Q: What does rev-vdW-DF2 on r2SCAN+rVV10 geometries give for the reaction Si-H + H2 → Si-H + H2 of one molecule with one Si-H bond in hydrogenated amorphous silicon carbide (SiC:H) with 42% H (modelled as Si40C44H60) (mean over 3 typical bonds) (remark: the same calculation in r2SCAN+rVV10 missed its lab check on reaction energies; the glass is a bond-switching model; an exchange, so it measures only a rearrangement of the glass)?
A: The reaction energy ΔE (from the isolated molecule and bare glass, byproduct released as gas, negative if favorable) is 0.00 eV.

Q: What does RPBE//rev-vdW-DF2 give for the formation of Al(N(CH3)2)3* and Cl* from Al(N(CH3)2)3Cl* on the RuAl(100) slab terminated by Al atoms (remark: this method puts whole depositions too far uphill)?
A: The surface reaction energy ΔE, each adsorbate in its own cell is -0.22 eV.

Q: What does PBE0-D3(BJ) on r2SCAN+rVV10 geometries give for the reaction Si-O + HCl → Si-Cl + H-O of one molecule with one Si-O bond in amorphous Si42C10O64 cell representing H-free SiOC with 9 at.% C (lowest value found among bonds of this type) (remark: the same calculation in r2SCAN+rVV10 missed its lab check on reaction energies; the glass is a bond-switching model)?
A: The overall reaction energy from the free gas molecule and guest-free glass to the product (negative if downhill) is -1.18 eV.

Task: estimate the RPBE//rev-vdW-DF2 result for the reaction NH3* + I* → NH2* + HI* on Co(0001) (remark: not checked against measurements).
Answer: surface reaction energy ΔE, each adsorbate in its own cell 2.12 eV